DFT results

At the RPBE//rev-vdW-DF2 level, Ti(N(CH3)2)2Cl2 adsorbed on Al-terminated γ-TiAl(110) precovered with 17.5 Al per nm² (simulation cell of 1.37 nm² in the surface plane) (remark: the same calculation in rev-vdW-DF2 missed its lab check on clean surfaces) shows an adsorption energy (negative if bound) of 0.47 eV and a change in adsorption energy from the clean surface (positive if weaker) of 0.90 eV. At the ωB97X-D3(BJ) level, the gas-phase protolysis TaCp(CO)4 + HCOOH → Ta(HCOO)(CO)4 + CpH shows a reaction entropy at 298 K and 1 bar of 2.1 J/(mol K) and a zero-point contribution to the reaction enthalpy of -4.3 kJ/mol. At the rev-vdW-DF2 level, H adatom on Ru(0001) with 3.1 Me-amd per nm² preadsorbed (1.59 nm² cell, Me-amd: N,N'-dimethylacetamidinate) (remark: this method missed its lab check on clean surfaces; the clean surface's cell may differ in width) shows a change in adsorption energy from the clean surface (positive if weaker) of 0.04 eV. According to rev-vdW-DF2 on r2SCAN+rVV10 geometries, one Cl atom on free-standing graphene with a divacancy whose 4 rim atoms are replaced by N and O in turn (remark: barely checked against measurements) has a binding energy (at its deepest site, against the free atom, positive if bound) of 1.51 eV, an energy relative to ½ Cl2 (at its deepest site) of -0.10 eV and an energy relative to an adatom on the pristine sheet (at its deepest site) of -0.45 eV. At the r2SCAN+rVV10//rev-vdW-DF2 level, the reaction Si2H6* → 2 SiH3* on Si-terminated NbSi2(10-12) precovered with 13.7 Si per nm² (1.53 nm² cell) (remark: not checked against measurements; the layer has a lower arrangement that the search missed) shows a reaction energy (each species adsorbed separately) of -1.22 eV. According to HSE06 on r2SCAN geometries, R3m InGaZnO4 with 11.1% of the In atoms replaced by Nb (1.4×10²¹ cm⁻³) (crystalline, Ga and Zn in distinct layers, ordered neutral dopants, lattice constants fixed at pristine r2SCAN values, dopant site symmetry m, SOC neglected) (remark: not checked against measurements; another form is close in energy, and other methods may prefer it; unreliable, as the coarse k-mesh may polarize the carriers falsely) has a spin splitting of the valence band edge (minority minus majority) of 0.001 eV and a spin splitting of the conduction band edge (minority minus majority) of -0.055 eV. According to r2SCAN+rVV10, the reaction B-O + HCl → B-Cl + H-O of one molecule with one B-O bond in borosilicate glass with four B to 15 Si (modelled as Si30B8O72) (at one 1.36 Å bond picked as typical, with the attacked B bonded to 3 O, and the leaving O to 1 B and 1 Si at an angle of 149° to the bond, with the molecule beside it, before it reacts) (remark: the glass is a bond-switching model) has a Bader charge of the attacked B of 2.44 e, a Bader charge of the leaving O of -1.64 e, a Bader charge of the molecule's Cl of -0.35 e and a Bader charge of the transferred H of 0.35 e. According to r2SCAN+rVV10//rev-vdW-DF2, the deposition of MoSi2(s) from MoI4(g) and 10/3 SiH3CH3(g) releasing 4/3 SiI3CH3(g), 4 H2(g) and 2 CH4(g) (remark: this method missed its lab check, putting depositions too far uphill) has an electronic reaction energy of -4.06 eV, a reaction free energy with each gas at 1 bar (200 °C) of -5.23 eV, a reaction free energy with each gas at 1 bar (300 °C) of -5.46 eV and a reaction free energy with each gas at 1 bar (400 °C) of -5.70 eV. At the r2SCAN on HSE06 geometries level, the Mg–C complex (Mg_Zr–C_O) in baddeleyite (zirconia) (charge -1, spin 1/2, on the O site with 3 Zr at a mean 2.09 Å, about C1 symmetry, nucleus: Zr with 6 O at 2.10 to 2.29 Å and 1 C at 2.38 Å, 2.38 Å from the atom with the most spin) (remark: this charge is never the stable one) shows a quadrupole coupling eQVzz/h of ⁹¹Zr of -47.0 MHz and a net spin on the atom (in its Voronoi cell) of 0.088 electrons. According to ωB97X-D3(BJ), the gas-phase ligand exchange Ta(N(CH3)2)5 + SiH2Cl2 → TaH(N(CH3)2)4 + SiHCl2N(CH3)2 has a Ta-H distance (new bond in the first product) of 1.78 Å, a Ta-H Mayer bond order (new bond in the first product) of 0.99, a Hirshfeld charge on the Ta in the first product of 0.65 e, a Si-N distance (new bond in the second product) of 1.69 Å, a Si-N Mayer bond order (new bond in the second product) of 1.24 and a Hirshfeld charge on the Si in the second product of 0.37 e. According to harmonic transition-state theory on optB88-vdW//rev-vdW-DF2, Al(Me-amd)(C2H5)(ads) → Al(C2H5)(ads) + Me-amd(ads) on Al-terminated Ni2Al3(10-11) (Me-amd: N,N'-dimethylacetamidinate) (remark: the same calculation in rev-vdW-DF2 missed its lab check on barriers; DFT didn't follow the whole path) has a log10 of the forward rate constant in s⁻¹ (200 °C) of 2.0, a log10 of the forward rate constant in s⁻¹ (300 °C) of 4.0, a log10 of the forward rate constant in s⁻¹ (400 °C) of 5.5 and a log10 of the backward rate constant in s⁻¹ (300 °C, per site at unit coverages) of 3.3. At the HSE06 + one-dimensional multiphonon theory level, Co at the Ti position (Co_Ti) in rutile titanium dioxide [P42/mnm] (total spin moment of 1 μB in the 0 charge state and 2 μB in the -1 charge state, with a metastable structure in the -1 charge state) (remark: the same atoms are lower as another defect; a lower electronic state was found; depends on the cell's size; the host also self-traps holes; other routes probably dominate; depends on where the coupling is taken; such values missed their lab check badly, and real capture can be far faster) shows a direct multiphonon capture cross-section at 300 K (hole capture at charge -1) of 6e-19 cm², a direct multiphonon capture cross-section at 150 K (hole capture at charge -1) of 8.1e-19 cm², a direct multiphonon capture cross-section at 450 K (hole capture at charge -1) of 5e-19 cm², a direct multiphonon capture coefficient at 300 K (hole capture at charge -1) of 4.3e-12 cm³/s and an activation energy of the capture cross-section near 300 K (hole capture at charge -1) of -0.01 eV.